* amorphous InGaZnO$_4$ with a low mass density of 4.75 g cm⁻³, Ga atom (with a share of the trapped electrons; neighbours O at 1.89, 1.90 and 1.91 Å; nearest metal Zn at 2.49 Å; 3.44 Å from the defect) at interstitial H (charge -1; as a hydroxyl; nearest metals In at 2.5 Å, Zn at 2.6 Å, In at 2.8 Å, Zn at 2.8 Å and Zn at 2.8 Å): LAK on r²SCAN geometries (remark: such values missed their lab check; a learned potential made the glass; metals trap two of the electrons, and in HSE06 such forms are almost never as stable as charge +1; includes a lasting rearrangement of the glass) quadrupole coupling C_Q of ⁷¹Ga 25.0 MHz, field-gradient asymmetry η 0.44